Calculated properties

crystal  space group  case  theory  result  observed
zinc-blende gallium(III) antimonide  F-43m, no. 216  -  PBEsol  lattice parameter a 6.110 Å; ρ 5.577 g/cc; average distance from each atom to its closest neighbor 2.646 Å  a = 6.095 Å (zincblende), density = 5.619 g/cm³ (sphalerite)
CrTiHfN3  I4mm, no. 107  +6.75% shear strain between [110] and [001]  r2SCAN  magnetic moment 0.37 μB/atom  -
PdNiGaAl  P4mm, no. 99  -  LAK  DOS near E_F (about ±0.2 eV) 0.345 states/eV per atom; average band velocity magnitude at E_F 8.397 10⁵ m/s  -
ordered InCl0.5I0.5  Amm2, no. 38  -  GW (G0W0@PBE)  computed E_g 1.74 eV  -